| compound | case | theory | remark | result |
|---|---|---|---|---|
| Si(SiH₃)₂F-SiH₃ + OH⁻ + N(CH₃)₄⁺ (aqueous Si–Si cleavage, Si cluster model) | associative route in 1 M pre-associated etchant with 3 extra explicit solvent waters | ωB97M-V/SMD//B3LYP-D4 | this method missed its lab check; the change with temperature is unreliable | ΔG‡(80 °C, largest rise from reactants or any earlier minimum) 25.3 kJ/mol; per-bond log10 TST rate (rate in s⁻¹) for 1 M preassociated etchant at T = 80 °C 9.1 |
| Si–C cleavage reaction Si(OH)₂F–CH₃ + F⁻ + NH₄⁺ in water (cluster model of low-k OSG) | associative route in 1 M pre-associated etchant with 3 extra explicit solvent waters | ωB97M-V/SMD//B3LYP-D4 | this method missed its lab check; the change with temperature is unreliable | ΔG‡(80 °C, largest rise from reactants or any earlier minimum) 180.0 kJ/mol; per-bond log10 TST rate (rate in s⁻¹) for 1 M preassociated etchant at T = 80 °C -13.8 |
| H₃PO₄ attack on the Si-O bond of the cluster Si(OH)₃-OC(O)CH₃ representing deposited SiO₂, aqueous phase | 3 additional explicit H₂O, etchant at 1 mol L⁻¹, associative reaction path | ωB97M-V/SMD//B3LYP-D4 | this method missed its lab check; the change with temperature is unreliable | ΔG‡(80 °C, largest rise from reactants or any earlier minimum) 49.3 kJ/mol; log10 of the per-bond transition state theory rate in s⁻¹ at 80 °C in 1 M etchant 5.6; ΔG‡(160 °C, largest rise from reactants or any earlier minimum) 67.7 kJ/mol; log10 of the per-bond transition state theory rate in s⁻¹ at 160 °C in 1 M etchant 4.8 |
| Zr-N bond-breaking reaction in wet etching of an oxidized zirconium nitride surface (modeled as the cluster ZrF₃-NHZr(OH)₃) by aqueous OH⁻ | reactants plus 3 explicit H2O, etchant conc. 1 M, hydrolysis route | ωB97M-V/SMD//B3LYP-D4 | this method missed its lab check; the change with temperature is unreliable; the metal has fewer neighbors than in many solids, so may react far more easily than its film; the metal may hold too few waters; ωB97M-V's barriers on metals are below measured ones; forms with a further bridge, which can be much lower, were left out | ΔG‡(80 °C, largest rise from reactants or any earlier minimum) 83.3 kJ/mol; log10 of the per-bond transition state theory rate in s⁻¹ at 80 °C in 1 M etchant 0.5 |
| wet-etch reaction in which aqueous OH⁻ breaks the Si-Si bond of silicon modeled as a Si(SiH₃)(OH)₂-SiH₃ cluster | 1 M etchant, no further explicit water, associative path | ωB97M-V/SMD//B3LYP-D4 | this method missed its lab check; the change with temperature is unreliable; with so few waters the barrier may be far off | ΔG‡(80 °C, largest rise from reactants or any earlier minimum) 53.6 kJ/mol; log10 of the per-bond transition state theory rate in s⁻¹ at 80 °C in 1 M etchant 4.9 |
| scission of the Hf–O linkage in Hf(OH)₃–OAl(OH)₂(H₂O) (cluster representing doped or mixed HfO₂) by HF in the presence of H₃O⁺ in water | explicit solvation by 3 extra waters, 1 molar etchant in preassociated form, bond from metal to entering group formed first | ωB97M-V/SMD//B3LYP-D4 | this method missed its lab check; the change with temperature is unreliable; the metal has fewer neighbors than in many solids, so may react far more easily than its film; the metal may hold too few waters; ωB97M-V's barriers on metals are below measured ones; forms with a further bridge, which can be much lower, were left out | ΔG‡(80 °C, largest rise from reactants or any earlier minimum) 48.0 kJ/mol; per-bond log10 TST rate (rate in s⁻¹) for 1 M preassociated etchant at T = 80 °C 5.8 |
| aqueous cleavage of the Si-O bond of Si(OH)3-OSO2OH (a cluster model of SiO2 in sulfuric acid) by water (helped by NH3) | 3 additional explicit H₂O, etchant at 1 mol L⁻¹, associative reaction path | ωB97M-V/SMD//B3LYP-D4 | this method missed its lab check; the change with temperature is unreliable | ΔG‡(80 °C, largest rise from reactants or any earlier minimum) 35.1 kJ/mol; log10 of the per-bond transition state theory rate in s⁻¹ at 80 °C in 1 M etchant 7.7 |
| the aqueous cleavage of the Si-Ge bond of Si(GeH3)(SiH3)(OH)-GeH3 (a cluster model of SiGe) by OH⁻ | 3 further explicit waters, etchant at 1 mol/L, associative path | ωB97M-V/SMD//B3LYP-D4 | this method missed its lab check; the change with temperature is unreliable; ωB97M-V's barriers for Ge and SiGe are far above those from measured etch rates | ΔG‡(80 °C, largest rise from reactants or any earlier minimum) 59.8 kJ/mol; log10 of the per-bond transition state theory rate in s⁻¹ at 80 °C in 1 M etchant 4.0 |
| Si–Si bond rupture on H₂O attack in aqueous medium (silicon represented by the cluster SiH₂(SiH₃)–SiH₃) | direct pathway with no adduct intermediate, in pure water, 2 extra water molecules treated explicitly | ωB97M-V/SMD//B3LYP-D4 | this method missed its lab check; the change with temperature is unreliable | ΔG‡(80 °C, largest rise from reactants or any earlier minimum) 160.4 kJ/mol; log10(k_Eyring/s⁻¹) per bond at 80 °C in pure water -10.9; ΔG‡(160 °C, largest rise from reactants or any earlier minimum) 173.7 kJ/mol; log10(k_Eyring/s⁻¹) per bond at 160 °C in pure water -8.0 |
| oxidation of the Si–H bond in the silicon cluster model SiH(SiH₃)₂–H by aqueous H₂O₂ | 4 extra explicit H2O, [etchant] = 1 M, multistep oxidation pathway | ωB97M-V/SMD//B3LYP-D4 | this method missed its lab check; the change with temperature is unreliable | ΔG‡(80 °C, largest rise from reactants or any earlier minimum) 154.5 kJ/mol; log10 of the per-bond transition state theory rate in s⁻¹ at 80 °C in 1 M etchant -10.0 |
| the aqueous cleavage of the Si-N bond of SiF3-N(SiH3)2 (a cluster model of silicon nitride) by H3PO4 | 6 further explicit waters, etchant at 1 mol/L, associative path | ωB97M-V/SMD//B3LYP-D4 | this method missed its lab check; the change with temperature is unreliable; ωB97M-V's Si-N barriers are far below those from measured etch rates | ΔG‡(80 °C, largest rise from reactants or any earlier minimum) 48.7 kJ/mol; log10 of the per-bond transition state theory rate in s⁻¹ at 80 °C in 1 M etchant 5.7; ΔG‡(160 °C, largest rise from reactants or any earlier minimum) 66.0 kJ/mol; log10 of the per-bond transition state theory rate in s⁻¹ at 160 °C in 1 M etchant 5.0 |
| the aqueous cleavage of the Sn-O bond of SnF3-OSn(OH)3 (a cluster model of SnO2) by HF with H3O⁺ | 3 further explicit waters, etchant at 1 mol/L, its parts already together, a path on which the metal first binds the new group | ωB97M-V/SMD//B3LYP-D4 | this method missed its lab check; the change with temperature is unreliable; the metal has fewer neighbors than in many solids, so may react far more easily than its film; the metal may hold too few waters; ωB97M-V's barriers on metals are below measured ones; forms with a further bridge, which can be much lower, were left out | ΔG‡(80 °C, largest rise from reactants or any earlier minimum) 59.7 kJ/mol; per-bond log10 TST rate (rate in s⁻¹) for 1 M preassociated etchant at T = 80 °C 4.0 |
| aqueous Ta-O scission with H₂O₂ as the etching species (no O-O cleavage, TaO(OH)₂-OTaO(OH)₂ cluster for Ta₂O₅) | 1 M etchant, 3 more waters treated explicitly, bond from the metal to the incoming group forms first | ωB97M-V/SMD//B3LYP-D4 | this method missed its lab check; the change with temperature is unreliable; the metal has fewer neighbors than in many solids, so may react far more easily than its film; the metal may hold too few waters; ωB97M-V's barriers on metals are below measured ones; forms with a further bridge, which can be much lower, were left out | activation free energy at 80 °C (largest rise from the reactants or any earlier minimum, on or off the pathway) 76.5 kJ/mol; log10 of the per-bond transition state theory rate in s⁻¹ at 80 °C in 1 M etchant 1.6 |
| Sn(OH)₃–OGa(OH)₂(H₂O) cluster model of an oxide of In, Ga, Zn or Sn (cf. IGZO, ITO) with its Sn–O bond cleaved by HF₂⁻ in aqueous solution | 1 M etchant, 3 more waters treated explicitly, bond from the metal to the incoming group forms first | ωB97M-V/SMD//B3LYP-D4 | this method missed its lab check; the change with temperature is unreliable; the metal has fewer neighbors than in many solids, so may react far more easily than its film; the metal may hold too few waters; ωB97M-V's barriers on metals are below measured ones; forms with a further bridge, which can be much lower, were left out | ΔG‡(80 °C, largest rise from reactants or any earlier minimum) 38.9 kJ/mol; log10 of the per-bond transition state theory rate in s⁻¹ at 80 °C in 1 M etchant 7.1 |
| aqueous cleavage of the Si-C bond of Si(OH)2F-CH2SiH3 (a cluster model of SiC or SiCO) by OH⁻ with N(CH3)4⁺ | associative route in 1 M pre-associated etchant with 3 extra explicit solvent waters | ωB97M-V/SMD//B3LYP-D4 | this method missed its lab check; the change with temperature is unreliable | ΔG‡(80 °C, largest rise from reactants or any earlier minimum) 115.5 kJ/mol; per-bond log10 TST rate (rate in s⁻¹) for 1 M preassociated etchant at T = 80 °C -4.2 |
| oxidation of the Si-Si bond of SiHF-Si by H₂O₂ with NH₃ in water, on an edge of a ten-atom silicon cage capped with H as on a (100) face (cluster model) | 3 additional explicit water molecules, 1 M preassociated etchant, stepwise oxidation | ωB97M-V/SMD//B3LYP-D4 | this method missed its lab check; the change with temperature is unreliable | ΔG‡(80 °C, largest rise from reactants or any earlier minimum) 33.5 kJ/mol; per-bond log10 TST rate (rate in s⁻¹) for 1 M preassociated etchant at T = 80 °C 7.9 |
| H₃PO₄-induced Ti–N bond rupture in the oxidized titanium nitride surface model Ti(OH)₃-NHTi(OH)₃ under aqueous conditions | 1 M etchant, 3 more waters treated explicitly, bond from the metal to the incoming group forms first | ωB97M-V/SMD//B3LYP-D4 | this method missed its lab check; the change with temperature is unreliable; rough, as its top isn't a saddle; the metal has fewer neighbors than in many solids, so may react far more easily than its film; the metal may hold too few waters; ωB97M-V's barriers on metals are below measured ones; forms with a further bridge, which can be much lower, were left out | ΔG‡(80 °C, largest rise from reactants or any earlier minimum) 48.2 kJ/mol; log10 of the per-bond transition state theory rate in s⁻¹ at 80 °C in 1 M etchant 5.7; ΔG‡(160 °C, largest rise from reactants or any earlier minimum) 48.6 kJ/mol; log10 of the per-bond transition state theory rate in s⁻¹ at 160 °C in 1 M etchant 7.1 |
| Ge-Ge bond scission of the Ge model cluster GeH₂(OH)-GeH₃ by HF in the presence of H₃O⁺ in water | microsolvated by 3 additional H2O, c(preassociated etchant) = 1 mol/L, direct path without an adduct | ωB97M-V/SMD//B3LYP-D4 | this method missed its lab check; the change with temperature is unreliable; ωB97M-V's barriers for Ge and SiGe are far above those from measured etch rates | ΔG‡(80 °C, largest rise from reactants or any earlier minimum) 163.8 kJ/mol; per-bond log10 TST rate (rate in s⁻¹) for 1 M preassociated etchant at T = 80 °C -11.4 |
| the aqueous cleavage of the Sn-O bond of Sn(CH3)2(OH)-OSn(OH)2CH3 (a cluster model of a tin-oxo resist) by water | 3 further explicit waters, in pure water, hydrolysis | ωB97M-V/SMD//B3LYP-D4 | this method missed its lab check; the change with temperature is unreliable; rough, as its top isn't a saddle; the metal has fewer neighbors than in many solids, so may react far more easily than its film; the metal may hold too few waters; ωB97M-V's barriers on metals are below measured ones; forms with a further bridge, which can be much lower, were left out | ΔG‡(80 °C, largest rise from reactants or any earlier minimum) 31.7 kJ/mol; log10(k_Eyring/s⁻¹) per bond at 80 °C in pure water 8.2; ΔG‡(160 °C, largest rise from reactants or any earlier minimum) 46.2 kJ/mol; log10(k_Eyring/s⁻¹) per bond at 160 °C in pure water 7.4 |